crystal; space group; system; functional; remark; result
gaseous SnHCl3; -; name: trichlorohydridotin; binary-encounter-Bethe (BEB) theory on Hartree-Fock orbitals with an ωB97M-V threshold; not checked against measurements; "rate coefficient for ionization by electron impact (Maxwell–Boltzmann distribution, k_BT_e = 2 eV) 1.7e-16 m³/s; rate coefficient for ionization by electron impact (Maxwell–Boltzmann distribution, k_BT_e = 3 eV) 1.9e-15 m³/s; rate coefficient for ionization by electron impact (Maxwell–Boltzmann distribution, k_BT_e = 5 eV) 1.5e-14 m³/s; rate coefficient for ionization by electron impact (Maxwell–Boltzmann distribution, k_BT_e = 10 eV) 8.7e-14 m³/s"
Cr on Mo's site beside a vacancy of S in free-standing monolayer 2H-MoS2; -; -; HSE06 hybrid DFT; such sites, shapes and spins missed their lab check; "nearest-neighbor Cr–S distance in charge state +1 2.29 Å; Bader partial charge on the Cr atom, cell charge +1 1.17 e; nearest-neighbor Cr–S distance in charge state 0 2.29 Å; Bader partial charge on the Cr atom, cell charge 0 1.18 e; nearest-neighbor Cr–S distance in charge state -1 2.29 Å; Bader partial charge on the Cr atom, cell charge -1 1.17 e"
MoSe2(bottom)/WSe2(middle)/MoSe2(top) trilayer in AbA BaB AbA registry; -; sites lettered from the bottom, anions in capitals, strained to a common lattice; optB86b-vdW; not checked against measurements; "valence band maximum with respect to the top-surface vacuum level -5.174 eV; conduction band edge with respect to the vacuum level above the slab -4.126 eV"
a Si dangling bond (backed by two Si and one O) near the interface of SiO2 on Si(001) (model 3); -; 0.7 Å into the Si from interface 2, total charge +1, reaction: Si-H → bare Si + H in a nearby bond; r2SCAN + transition-state theory with a kT/h prefactor; "one path at one site in one model; the same calculation in HSE06 missed its lab check"; "log10 k_−1 (k_−1 in s⁻¹, reverse step, ZPE-corrected) at 125 °C 4.5; log10 k_−1 (k_−1 in s⁻¹, reverse step, ZPE-corrected) at 400 °C 8.2"
otherwise clean Si(001)-2×1, with its top layer of Ge; -; "reaction BH* → B* + H* (decomposition of an adsorbed fragment; the group's H moves to a surface Ge atom that is three or more bonds from its site) bridging neighbouring atoms of two dimers in one row (Ge and Ge), 2.36 nm² cell"; r2SCAN+rVV10; "a state with two lone dangling bonds may have a lower, spin-polarized form; its electronic state is in doubt; the reference surface relaxed to a lower form; the surface rearranged as it relaxed"; H-Ge bond length of the newly formed bond in the product 1.53 Å
SiClF3 adsorbed on Si-terminated ZrSi2(021) (axes c < a < b); -; -; r2SCAN+rVV10//rev-vdW-DF2; the same calculation in rev-vdW-DF2 missed its lab check; "adsorption energy (negative values indicate binding) -0.28 eV; formation energy ΔEf with respect to gaseous HF, SiH4, HCl and H2 -5.26 eV"
a free-standing (100) film of 6 cation layers cut from monoclinic (P21/c) HfO2; -; with 2 × (O added as a peroxide) on each face per 27 Å² cell; r2SCAN+rVV10; "not checked against measurements; the k-mesh can miss a band edge"; "ionisation potential averaged over the two faces 7.99 eV; average electron affinity (EA) of the top and bottom surfaces 4.66 eV; theoretical bandgap (counting any surface states) 3.33 eV"
monoclinic ZrO2; P21/c; Ru on Zr's site, net spin 0 μB at charge -2 and 1 μB at charge -3; HISS; "a lower electronic state was found; one charge is never the lowest (negative U); from an extrapolated curve; such values missed their lab check"; Franck–Condon energy EFC in final charge state -3, from the ground-state geometry of initial charge state -2 2.22 eV
antipolar o-phase of Hf0.5Zr0.5O2 with space group P 2_1/b 2_1/c 2_1/a (Pbca); -; clamped to the polar phase's (111) plane at +1% biaxial strain, in its own lowest orientation, one quasi-random Hf16Zr16O64 cell; HSE06 on r2SCAN+rVV10 geometries; not checked against measurements; "highest occupied electronic level measured from that of the polar Pca2_1 film, with energies lined up at the anions -0.10 eV; E_CBM − E_CBM(polar Pca21 film), aligned at the anions -0.20 eV"
amorphous In-Ga-Zn oxide (In:Ga:Zn = 4:2:3); -; "O atom (neighbours Ga at 1.87 Å (which has 4 O), Ga at 1.90 Å (4 O), Zn at 2.10 Å (4 O), In at 2.38 Å (5 O); 2.35 Å from the defect) at interstitial H (charge -1; as H on metal; nearest metals In at 1.9 Å, In at 1.9 Å, Ga at 2.8 Å, Ga at 2.9 Å and In at 3.2 Å)"; HSE06 on r2SCAN geometries; "such values missed their lab check; a learned potential made the glass; usually not the lowest form at this charge"; "nuclear quadrupole coupling constant C_Q of ¹⁷O -4.25 MHz; quadrupole asymmetry parameter η 0.69"
Ge; P63/mmc; Te on Ge's site at the I3 (T2) stacking fault on (0001), charge 0; r2SCAN (VASP); "not checked against measurements; the charge may not stay on the guest; a lower structure may be missing"; "E_seg at the site nearest the fault plane, negative for binding 0.121 eV; E_seg at the most stable site near the fault, negative for binding 0.038 eV; change in fault energy per 1% of sites, estimated for a dilute random solid solution 6.2 mJ/m²"
gas-phase ion-pair formation e⁻ + GaMeF2 → GaF2⁻ + CH3⁺ + e⁻; -; -; r2SCAN-D4//ωB97X-D3(BJ); not checked against measurements; reaction threshold energy from thermochemistry at 0 K 10.46 eV
gaseous [Hf(NHMe)4]2; -; -; PBE0-D3(BJ); -; "shortest Hf-N bond length (center to ligand) 2.047 Å; d_max(Hf-N), center to ligand 2.535 Å; intrinsic atomic orbital charge on the central Hf 1.37 e; q_Bader(Hf), central atom 2.52 e; separation of the two central atoms 3.189 Å"
elementary step Ir(PF3)3* + * → Ir(PF3)2* + PF3* on Ir(111); -; -; harmonic transition-state theory on optB88-vdW//rev-vdW-DF2; "the same calculation in rev-vdW-DF2 missed its lab check on barriers; no saddle, as the path falls straight to the products"; "log10(k1/s⁻¹), forward step, T = 200 °C 11.1; log10(k1/s⁻¹), forward step, T = 300 °C 11.3; log10(k1/s⁻¹), forward step, T = 400 °C 11.4; log10 of the reverse rate coefficient in s⁻¹ per surface site at 300 °C, for unit coverages of the reacting species 8.8"
H-covered Si(001)-2×1; -; "reaction Ge2H6(g) + H* → GeH3* + GeH4(g) (exchange with a surface group; the molecule's Ge atom gives one of its own H atoms to the leaving group, and takes the surface's) at a surface Si atom, 2.36 nm² cell"; transition-state theory on rev-vdW-DF2//r2SCAN+rVV10; "not checked against measurements; a lower path may exist"; "log10 of the number of barrier crossings per second per free site from the gas at 1 Torr, 400 °C -7.5; log10 of the number of barrier crossings per second per free site from the gas at 1 Torr, 600 °C -5.1; log10 of the number of barrier crossings per second per free site from the gas at 1 Torr, 800 °C -3.5; log10 of the number of barrier crossings per second per free site from the gas at 1 Torr, 1000 °C -2.4; log10 of the rate coefficient in s⁻¹ for crossing the barrier out of the adsorbed state at 400 °C 1.3; log10 of the rate coefficient in s⁻¹ for crossing the barrier out of the adsorbed state at 600 °C 4.1"
O diffusion toward the bulk at the Rh(111) surface; -; the most weakly bound atom of an adsorbed layer of 10.6 O atoms/nm² (6 per cell), with the others left on the surface, from its most stable site on the surface to that up to 2.15 Å deep; r2SCAN+rVV10 on rescaled rev-vdW-DF2 geometries; "not checked against measurements; the slab may have a lower magnetic state; the saddle leads to a state with a displaced host atom"; overall barrier height excluding zero-point energy 2.19 eV
AlN(10-10) surface carrying 4.3 adsorbed fluorine atoms per nm², with no adsorbates beforehand; -; reaction 1/2 F2(g) → F(surface), 0.93 nm² cell; rev-vdW-DF2//r2SCAN+rVV10; "not checked against measurements; a rebuilt layer, which a real surface needn't reach"; "cumulative average reaction energy up to this coverage, starting from zero -4.03 eV; avg. reaction energy, initial coverage 2.2 nm⁻², final coverage as stated -4.36 eV"
reaction CH3CHFCH3(g) + e⁻ → CH3CFCH3⁻(g) + H(g); -; parent molecule: 2-fluoropropane; B2GP-PLYP-D3(BJ)//ωB97X-D3(BJ); not checked against measurements; reaction threshold energy from thermochemistry at 0 K 3.98 eV
(0001) surface of LaF3; -; ligand transfer F* + In(CH3)3 → CH3* + InF(CH3)2, which hands CH3 to a top La atom (originally bonded to 9 F), 1.33 nm² cell; HSE06-D3(BJ)//r2SCAN+rVV10; "r2SCAN+rVV10 missed its lab check on barriers; no saddle was found"; intrinsic barrier from the adsorbed state 2.79 eV
fcc Al(111) / ~10 Å melt-quenched TaN / fcc Al(111) junction; -; the lowest in energy of 3 small samples, listed from the bottom up, close-packed rows parallel, the two leads twinned; PBEsol + Landauer transport; "the same calculation in r2SCAN missed its lab check on sharp joins of pure metals; a learned potential made the glass; the film is partly ordered"; "resistance-area product 3.62 fΩ m²; ⟨R⟩, average electron reflection probability 84.3 %; Landauer conductance per unit area 0.2330 ×10¹⁵ S/m²"
the aqueous conversion of [Hg(C2H5NO2)(OH)]⁺ (distorted T-shaped, singlet, ligand bound by 1 amine N and 1 carboxyl O, protonated at carboxyl O) to [Hg(C2H5NO2)(OH)]⁺ (linear, singlet, ligand bound by 1 carboxyl O, protonated at amine N); -; ligand, in any protonation state: glycinate; ωB97M-V/SMD//B3LYP-D4 with no outer waters; not checked against measurements; standard Gibbs energy difference (products − reactants) at 25 °C 1.8 kJ/mol
SiCl2N(C(CH3)(NCH3))(CH3) adsorbed on Si-terminated IrSi(011) (axes b < a < c); -; -; rev-vdW-DF2; some starts fell apart, so it may be short-lived; "net charge of the adsorbed species by Bader analysis 0.11 e; work function change upon adsorption at one adsorbate per 1.57 nm² -0.92 eV; highest harmonic wavenumber of the adsorbate 3070 cm-1"
P-doped Si3Ge (P-4m2, 6.25% of Ge sites substituted, 7.5×10²⁰ cm⁻³); -; ordered alloy, periodic array of neutral dopants, at the undoped r2SCAN lattice, no spin-orbit coupling; HSE06 on r2SCAN geometries; "this method missed its lab check; the sampled k-points may miss some valleys"; "optical effective mass m*_opt of the dopant-free host with as many extra electrons and a uniform neutralizing background 0.428 m_e; Drude plasma frequency of the pristine host with the same electron concentration and a uniform compensating background 1.56 eV"
cleavage by aqueous HF of the Si-O bond of the SiF2-O unit in cyclic SiF2O(SiH2O) (a model cluster for strained SiO2); -; 3 further explicit waters, etchant at 1 mol/L, associative path; PBE0-D3(BJ)/SMD//B3LYP-D4; this method missed its lab check; "ΔGRC relative to isolated reactants (T = 25 °C) 29.8 kJ/mol; Gibbs free energy of the first intermediate (adduct) relative to the separated reactants at 25 °C -30.2 kJ/mol; relative free energy ΔG of transition state 2 (Si–F bond making accompanied by 2 H transfers) at 25 °C with the separated reactants taken as zero 15.1 kJ/mol; ΔG of the second intermediate vs. separated reactants (adduct, 25 °C) -39.9 kJ/mol; Gibbs free energy of the third intermediate (adduct) relative to the separated reactants at 25 °C -48.0 kJ/mol; Gibbs free energy of TS3 (Si-O bond cleavage) relative to the separated reactants at 25 °C -37.2 kJ/mol"